First-principles data

antipolar Pbca phase of HfO2 with Nd substituted on 12.5% of the cation sites and 3.12% of the O sites vacant for charge compensation, stress-free, one quasi-random Hf28Nd4O62 cell by r2SCAN+rVV10 → mean atomic charge of Nd from Bader analysis 2.21 e, mean atomic charge of Hf from Bader analysis 2.72 e, mean atomic charge of O from Bader analysis -1.37 e
neodymium-doped Hf0.5Zr0.5O2, monoclinic P21/c polymorph, 12.5% cation-site substitution, 3.12% of O sites vacant as compensation, stress-free, one quasi-random Hf14Zr14Nd4O62 cell by r2SCAN+rVV10 → mean atomic charge of Nd from Bader analysis 2.20 e, mean atomic charge of Hf from Bader analysis 2.71 e, mean atomic charge of Zr from Bader analysis 2.67 e, mean atomic charge of O from Bader analysis -1.36 e
tetragonal (P42/nmc) HfO2 with Nd on 6.25% of the cation sites and compensating vacancies on 1.56% of the O sites, stress-free, one quasi-random Hf30Nd2O63 cell by r2SCAN+rVV10 (remark: the tetragonal cell is distorted, and is tetragonal only on average) → mean atomic charge of Nd from Bader analysis 2.22 e, mean atomic charge of Hf from Bader analysis 2.73 e, mean atomic charge of O from Bader analysis -1.37 e
neodymium-doped HfO2, monoclinic P21/c polymorph, 18.8% cation-site substitution, 4.69% of O sites vacant as compensation, stress-free, one quasi-random Hf26Nd6O61 cell by r2SCAN+rVV10 → mean atomic charge of Nd from Bader analysis 2.20 e, mean atomic charge of Hf from Bader analysis 2.71 e, mean atomic charge of O from Bader analysis -1.37 e